DFT results

Experimentally, Cu3Sn (Pmmn) has a formation enthalpy of -32.8 kJ/mol (orthorhombic Cu3Ti type).
Task: estimate the rMS-RPBEl result for Cu3Ti-type Cu3Sn (remark: doubtful: it includes the strain energy of another functional's geometry).
Answer: E_form 0.0 eV per atom

Task: estimate the r2SCAN meta-GGA result for orthorhombic Mo5WGe6Si6 (Amm2, #38).
Answer: E_form -0.2 eV per atom

Task: estimate the WC result for rhombohedral ScO (R-3m, #166) (remark: doubtful: it includes the strain energy of another functional's geometry).
Answer: E_form -3.1 eV per atom

Task: estimate the HSE06+D3(BJ) result for monoclinic Nb2Mo3S7Se3 (Cm, #8) (remark: doubtful: it includes the strain energy of another functional's geometry).
Answer: E_form -1.0 eV per atom